Calculations on Sn<sub>2</sub>Cd<sub>2</sub>KCs<sub>3</sub> [Pm, No. 6] with r2SCAN meta-GGA yield an EFG tensor eigenvalue V<sub>zz</sub> for K of -0.67 ×10²¹ V/m², an asymmetry parameter of the electric field gradient at K of 0.86, a K NQCC (absolute value) of 0.972 MHz, a maximum potassium nuclear quadrupole resonance (NQR) frequency of 0.543 MHz, an EFG tensor eigenvalue V<sub>zz</sub> for Cd of -24.9 ×10²¹ V/m² and an asymmetry parameter of the electric field gradient at Cd of 0.25. Calculations on OsOF4 [P212121] with r²SCAN+rVV10 shifted to the HSE06 gap yield a refractive index in the long-wavelength limit of 1.87, an ε<sub>∞</sub> of 3.49, a n at 589 nm of 1.95, a long-wavelength birefringence of 0.229, a refractive-index anisotropy at 589 nm of 0.216 and a direct optical absorption onset E<sub>onset</sub> at 1 μm⁻¹ of 2.61 eV.